Computed values

With r²SCAN, we obtain for PrY3Cu8P8 (I4mm) (remark: doubtful: it includes the strain energy of another functional's geometry) a mixing enthalpy with respect to P4/nmm YCu₂P₂ and P4/nmm PrCu₂P₂ of -1.986 meV per atom.